DFT results

Within vdW-DF-cx, SnGe3 (space group P3m1) is found to have a density of states N(E) averaged over approximately EF ± 0.2 eV of 0.069 states/eV per atom.
Ni2CoPd (space group P4/mmm) was studied in DFT-LDA, where its density of states N(E) averaged over approximately EF ± 0.2 eV equals 1.253 states/eV per atom, its average electron speed at the Fermi level equals 2.758 10⁵ m/s, its spin polarization near EF equals -65.94 % and its largest local spin magnetic moment μ_spin equals 1.748 μB.
Within WC, rock-salt CTa is found to have a density of states N(E) averaged over approximately EF ± 0.2 eV of 0.313 states/eV per atom and an average electron speed at the Fermi level of 9.655 10⁵ m/s.
Mn4NiZn5 intermetallic (space group Cmmm, orthorhombic) (+2% (001) biaxial strain) was studied in DFT (PBEsol), where its density of states N(E) averaged over approximately EF ± 0.2 eV equals 0.655 states/eV per atom, its spin polarization near EF equals -35.36 %, its largest local spin magnetic moment μ_spin equals 2.788 μB, its ΔE vs. the undeformed cell equals 1.101 meV per atom and its ⟨σ∥⟩ (tension positive) equals 0.872 GPa.
CoCu intermetallic (space group P-6m2, hexagonal) (+2.25% (10-10) biaxial strain) was studied in DFT (PBEsol), where its density of states N(E) averaged over approximately EF ± 0.2 eV equals 1.018 states/eV per atom, its average electron speed at the Fermi level equals 3.166 10⁵ m/s, its spin polarization near EF equals -65.79 %, its largest local spin magnetic moment μ_spin equals 1.611 μB, its ΔE vs. the undeformed cell equals 9.488 meV per atom and its ⟨σ∥⟩ (tension positive) equals 6.515 GPa.
HfTe2 (space group P-3m1) was studied in DFT-LDA, where its density of states N(E) averaged over approximately EF ± 0.2 eV equals 0.309 states/eV per atom and its average electron speed at the Fermi level equals 5.609 10⁵ m/s.
Cu3Ag3Sn2 intermetallic (space group Pm, monoclinic) was studied in DFT (PBEsol), where its density of states N(E) averaged over approximately EF ± 0.2 eV equals 0.374 states/eV per atom.
Within DFT-LDA, the copper gallium sulfide CuGaS2 (space group P3m1, trigonal) (ε_biax = -4.5% in the (0001) plane, all other strains zero) is found to have a density of states N(E) averaged over approximately EF ± 0.2 eV of 0.099 states/eV per atom.
Within DFT (PBEsol), the ytterbium tin tungsten oxide YbSnWO6 (space group P4mm, tetragonal) (remark: 4f levels left out) is found to have a density of states N(E) averaged over approximately EF ± 0.2 eV of 0.701 states/eV per atom.
the molybdenum rhenium telluride MoReTe4 (space group P-6m2, hexagonal) (pressurized to 4 GPa) was studied in DFT (PBE), where its density of states N(E) averaged over approximately EF ± 0.2 eV equals 0.631 states/eV per atom.
Within DFT (PBEsol), Ru3Ir5 intermetallic (space group Amm2, orthorhombic) (+1.2% (001) biaxial strain) (remark: doubtful: the k-mesh, or the interpolation on it, may be too coarse) is found to have a density of states N(E) averaged over approximately EF ± 0.2 eV of 0.979 states/eV per atom.
Within r2SCAN meta-GGA, CoCu2 intermetallic (space group P-3m1, trigonal) (with the lattice vectors of PtCu2) is found to have a density of states N(E) averaged over approximately EF ± 0.2 eV of 0.716 states/eV per atom, an average electron speed at the Fermi level of 4.011 10⁵ m/s, a spin polarization near EF of -57.18 % and a largest local spin magnetic moment μ_spin of 2.062 μB.